Computed values

- Ti₄Ru₃(02-21) surface in No. 148: r2SCAN γ_surf 2.68 J m-2
- CuAlTe2 in I-42d, (101) surface: r²SCAN+rVV10 γ_surf 0.56 J m-2
- ScMo₃N₆(11-24) surface in No. 193: r2SCAN γ_surf 2.78 J m-2
- Cu₂Cd₃Ge₂S₈(101) surface in No. 81: r2SCAN γ_surf 0.42 J m-2
- PbMg2ZrO6 in R3, (01-12) surface: r2SCAN γ_surf 1.29 J m-2
- Na₂ScInS₄(111) surface in No. 10: r²SCAN+rVV10 γ_surf 0.53 J m-2
- Bi3Zn2Ta3O14 in R-3m, (21-31) surface: r2SCAN γ_surf 0.78 J m-2
- Sm4Re3Al5 in P21, (10-1) surface: r2SCAN γ_surf 1.51 J m-2
- Ca3Sn2Se5 in I4/mmm, (114) surface: r²SCAN+rVV10 γ_surf 0.56 J m-2
- SmNiSn(201) surface in No. 62, no spin: r2SCAN γ_surf 1.21 J m-2
- Ba₂GaTaO₆(10-11) surface in No. 164: r2SCAN (remark: may be polar) γ_surf 1.29 J m-2
- SmIr₂Si₂(104) surface in No. 139: r2SCAN γ_surf 1.86 J m-2
- Cr3Si-type Nb₃Pt(221) surface: r2SCAN γ_surf 2.65 J m-2
- Y3TaO7 in C2221, (011) surface: r2SCAN γ_surf 0.94 J m-2
- (C₃AsN₃F₈)₃(C₃AsN₃IF₇) in No. 1, (-111)-oriented surface: r²SCAN+rVV10 γ_surf 0.14 J m-2
- Ag₂HgGeSe₄(110) surface in No. 82: r²SCAN+rVV10 (remark: perhaps lowered by a distortion) γ_surf 0.41 J m-2
- Tl₂HfO₃(101) surface in No. 4: r²SCAN+rVV10 γ_surf 0.43 J m-2
- CaMn₂As₂(20-21) surface in No. 164: r2SCAN γ_surf 0.89 J m-2
- ordered CaSe₀.₅S₀.₅(10-13) surface in No. 194: r²SCAN+rVV10 γ_surf 0.92 J m-2
- Cs₃W₂Si₂N₈(111) surface in No. 122: r2SCAN γ_surf 1.03 J m-2
- Ba₂PbMoO₆(221) surface in No. 36: r2SCAN γ_surf 0.38 J m-2
- TiMoN₂(102) surface in No. 25: r2SCAN γ_surf 3.08 J m-2
- cubic SFMO(331) surface: r2SCAN γ_surf 1.16 J m-2
- ZnGa5HfN7 in P1, (310) surface: r2SCAN γ_surf 1.87 J m-2